{"compound": "amorphous InGaZnO4 of low density (5.53 g/cm³)", "system": "O atom (neighbours Ga at 1.81 Å (which has 4 O), Ga at 1.83 Å (4 O), In at 2.26 Å (3 O); 2.77 Å from the defect) at an O vacancy holding one H (charge -1; as H on metal; the missing O was bonded to 4 In; nearest metals In at 1.9 Å, In at 2.0 Å, In at 2.5 Å, In at 2.7 Å and Ga at 3.6 Å)", "method": "HSE06 ΔSCF on r2SCAN geometries", "remark": "not checked against measurements; a learned potential made the glass; metals trap two of the electrons, and in HSE06 such forms are almost never as stable as charge +1; includes a lasting rearrangement of the glass; without the cell's charged background, about 0.2 eV higher per unit of positive charge", "XPS chemical shift ΔE_b of the O 1s level relative to its mean in the defect-free film [eV]": 0.12}